Calculated properties

Compound	Symmetry	Case	Functional	Remark	Result
(1 0 0) Y$_2$MnAsO$_8$ surface	I-4m2	7.1 Å thin film	HISS	-	net magnetic moment 0.17 μB per atom
CoBiAsO$_5$	P-1	Sb atom occupying a Bi lattice site, 1 in every 4 substituted	r2SCAN	-	lattice constant a 5.237 Å; lattice constant b 6.833 Å; lattice constant c 6.815 Å; mean distance from the doped site to its 5 nearest neighbours 2.188 Å; change in volume per atom -0.755 %
SrScHfPt$_2$	I-4m2	-	PBEsol	-	elastic constant C33 128.3 GPa; elastic constant C44 30.02 GPa; Poisson's ratio (Hill average) 0.366; longitudinal speed of sound in a polycrystal 3.683 km/s; transverse speed of sound in a polycrystal 1.695 km/s; elastic Debye temperature 200.6 K
Lu$_4$Hf$_3$O$_{12}$	P-1	S atom occupying an O lattice site (site 6 of 6), 1 in every 24 substituted	HSE06	-	calculated widest gap near the Fermi level 5.054 eV; calculated gap between filled and empty levels 5.054 eV
ScAs (scandium arsenide)	-	(001)-oriented film, approximately 14 Å thick, with Lu on the outermost Sc sites	LDA	-	work function 4.38 eV
Al$_4$N$_3$P	Pm	C atom occupying a N lattice site (site 2 of 3), 1 in every 12 substituted	r2SCAN	-	substitution energy 3.08 eV
(0 1 0) Sc$_2$Ag$_2$SnS$_6$ surface	C2/m	5.6 Å thin film	HSE06	-	ionization potential 5.54 eV
(11-20) TaWC$_2$ surface	P-6m2	5.9 Å thin film	PET-MAD-S 1.6 (machine-learned potential)	-	surface energy 3.40 J/m²
(0 1 0) ZnGaNO surface	Pmc2$_1$	11.2 Å thin film	PBEsol	-	calculated smallest direct gap 1.425 eV
Mg9CdAu6	P-31m	far pair	optB88-vdW	-	density of states within about 0.4 eV of the Fermi level 0.301 states/eV per atom
LaNiO$_3$	R-3c	Rh atom occupying a Ni lattice site, 12.5% Rh doping	PBEsol+DMFT	-	largest lasting moment of a d shell in the paramagnet 1.572 μB; largest instantaneous moment of a d shell 1.724 μB
Pb5STe4	C2/m	(110) surface, 8.5 Å film	HSE06	-	calculated smallest direct gap 1.397 eV
Ba$_2$Bi$_2$O$_7$	Imma	Cs atom occupying a Ba lattice site (site 2 of 2), 1 in every 8 substituted	GAM	doubtful: it includes the strain energy of another functional's geometry	substitution energy 4.54 eV
ordered Sr$_{0.5}$Ca$_{0.5}$ZnSn	P3m1	-	vdW-DF2	doubtful: it includes the strain energy of another functional's geometry	formation energy -0.44 eV per atom
YScSe2	R3m	neutral Se vacancy (site 2 of 2), 28-atom cell	HSE06	-	density of states within about 0.4 eV of the Fermi level 0.334 states/eV per atom
ordered BTe$_{0.25}$Se$_{0.75}$S	P1	-	HSE06+D3	doubtful: the cell and its end members may not have kept one structure	energy of mixing from BSeS and BTeS in the P-1 structure 1.650 meV/atom
In2GaAl3P6	C2	neutral Al-on-In antisite (site 1 of 2), 36-atom cell	N12-SX	-	calculated widest gap near the Fermi level 2.454 eV; calculated gap between filled and empty levels 2.454 eV
ordered In$_{0.125}$Al$_{0.875}$N	Pm	P atom occupying a N lattice site (site 2 of 8), 1 in every 16 substituted	SCAN+rVV10	doubtful: it includes the strain energy of another functional's geometry	substitution energy 3.49 eV
(0 1 0) InGaAlP$_3$ surface	Cc	5.9 Å thin film	r2SCAN	-	electron affinity 4.51 eV
9R-barium ruthenate	R-3m	As atom occupying an O lattice site (site 1 of 2), 1 in every 18 substituted	PBEsol	-	lattice constant a 5.772 Å; lattice constant c 22.06 Å; mean distance from the doped site to its 2 nearest neighbours 2.291 Å; change in volume per atom 6.015 %
Ga$_6$TeSe$_2$S$_3$	P3m1	Hg atom occupying a Ga lattice site (site 3 of 6), 1 in every 18 substituted	r²SCAN+D3(BJ)	-	substitution energy 1.53 eV
BaSr	P63/mmc	neutral N interstitial, 36-atom cell, Ba-rich	HSE06	doubtful: it includes the strain energy of another functional's geometry	formation energy -1.00 eV
BaV2F6	P-31m	neutral V vacancy, 27-atom cell, from the pure elements	r²SCAN+D3(BJ)-ATM	not the ground state; doubtful: it includes the strain energy of another functional's geometry	formation energy 0.86 eV
HfTa$_2$Te$_6$	C2/m	two-dimensional crystal, 1 layer thick	LDA	-	work function 4.85 eV